La4AgAl (space group P4/mmm)
functional: r2SCAN-L
density of states within about 0.2 eV of the Fermi energy: 1.229 states/eV per atom

Sc2CoAl3 (space group P63/mmc), (10-10) surface, 13.6 Å film
functional: HSE06
density of states within about 0.2 eV of the Fermi energy: 0.474 states/eV per atom

Ta2MoCo(110) surface (space group P4/mmm), thickness t = 8.9 Å
functional: r2SCAN
density of states within about 0.2 eV of the Fermi energy: 0.748 states/eV per atom

LaPdAuSn2 (space group P21/m)
functional: r2SCAN+D3(BJ)-ATM
density of states within about 0.2 eV of the Fermi energy: 0.396 states/eV per atom

Sc2Zr2N3, thin (001)-oriented layer, thickness t ≈ 11 Å (ordered-cell indices)
functional: r2SCAN
density of states within about 0.2 eV of the Fermi energy: 0.523 states/eV per atom

Co3Pt5(110) surface (space group P4/mmm), thickness t = 5.7 Å
functional: PBEsol
density of states within about 0.2 eV of the Fermi energy: 1.487 states/eV per atom
spin polarization P close to the Fermi level: -44.91 %
maximum local spin moment: 2.092 μ_B

Mg6Si2N (space group Fm-3m)
functional: BEEF-vdW
density of states within about 0.2 eV of the Fermi energy: 0.415 states/eV per atom
Hill shear modulus: 40.31 GPa
modulus of elasticity (Hill average): 100.1 GPa
C11: 102.7 GPa
C12: 45.66 GPa
C44: 50.81 GPa

HfSnS2Te2 (space group P2/m)
functional: SOGGA
density of states within about 0.2 eV of the Fermi energy: 0.185 states/eV per atom

Ir8Al (space group I4/mmm)
functional: PBEsol
density of states within about 0.2 eV of the Fermi energy: 1.026 states/eV per atom

Y5PdTe4(110) surface (space group I4/m), thickness t = 13.4 Å
functional: TASK
density of states within about 0.2 eV of the Fermi energy: 0.580 states/eV per atom

PtPdSi(010) surface (space group Amm2), thickness t = 14.9 Å
functional: PBEsol
density of states within about 0.2 eV of the Fermi energy: 0.270 states/eV per atom

HfTiCu (space group I4mm), (110) surface, 8.6 Å film
functional: r2SCAN+D3(BJ)+SOC
density of states within about 0.2 eV of the Fermi energy: 1.189 states/eV per atom

MgZrRh(100) surface (space group P4/nmm), thickness t = 16.2 Å
functional: PBEsol
density of states within about 0.2 eV of the Fermi energy: 0.657 states/eV per atom

HfCoAl(10-10) surface (space group P-62m), thickness t = 5.9 Å
functional: LDA
remark: doubtful
density of states within about 0.2 eV of the Fermi energy: 0.878 states/eV per atom

V4W5(010) surface (space group C2/m), thickness t = 8.6 Å
functional: r2SCAN+SOC
density of states within about 0.2 eV of the Fermi energy: 0.864 states/eV per atom

Sr2Au2Bi, thin (110)-oriented layer, approximately 14 Å thick, indexed in the ordered unit cell, with La on the outermost Sr sites
functional: r2SCAN
density of states within about 0.2 eV of the Fermi energy: 0.420 states/eV per atom

NbAu2 (space group P6/mmm)
functional: WC
density of states within about 0.2 eV of the Fermi energy: 0.320 states/eV per atom
⟨vF⟩: 6.039 10⁵ m/s

Hf6NiSe2(10-10) surface (space group P-62m), thickness t = 19.0 Å
functional: HSE06
density of states within about 0.2 eV of the Fermi energy: 0.528 states/eV per atom

Ti4InSnC2(11-20) surface (space group P-6m2), thickness t = 7.8 Å
functional: r2SCAN+SOC
density of states within about 0.2 eV of the Fermi energy: 0.617 states/eV per atom

ordered Hf0.4Zr0.6N (space group I4/mmm)
functional: HISS
density of states within about 0.2 eV of the Fermi energy: 0.268 states/eV per atom

NbWMo2(110) surface (space group F-43m), thickness t = 9.0 Å
functional: HSE06
remark: doubtful
density of states within about 0.2 eV of the Fermi energy: 0.563 states/eV per atom

TiCo2NiSi2(010) surface (space group P21/m), thickness t = 7.3 Å
functional: r2SCAN
density of states within about 0.2 eV of the Fermi energy: 0.668 states/eV per atom

MgPd3Au3(10-10) surface (space group P63/m), thickness t = 12.8 Å
functional: r2SCAN+D3(BJ)-ATM
density of states within about 0.2 eV of the Fermi energy: 0.275 states/eV per atom

CaIrSn3 (space group I4mm), (100) surface, 4.7 Å film
functional: LDA
density of states within about 0.2 eV of the Fermi energy: 0.505 states/eV per atom